## Fe3RuIr12 in P4/mmm, No. 123
r2SCAN results
net magnetic moment μ: 0.0 Bohr magnetons per atom

## La4FeSn8 in Pmm2
r2SCAN results
net magnetic moment μ: 0.0 Bohr magnetons per atom

## Rb3Ag2MnBr8 in P-3m1, No. 164
r2SCAN+U+rVV10 results
net magnetic moment μ: 0.3 Bohr magnetons per atom

## Zr2CoRh in P2_1/m, No. 11
r2SCAN results
net magnetic moment μ: 0.0 Bohr magnetons per atom

## La6CoGe2S14 in P3, No. 143
r2SCAN results
net magnetic moment μ: 0.1 Bohr magnetons per atom

## CaMnF5 in C2/c
r2SCAN+U results
net magnetic moment μ: 0.0 Bohr magnetons per atom

## C5H18N2O21Se6V3 in P1
r2SCAN+U+rVV10 results
net magnetic moment μ: 0.1 Bohr magnetons per atom

## Li2MgMnF6 in R3, No. 146
r2SCAN+U results
net magnetic moment μ: 0.5 Bohr magnetons per atom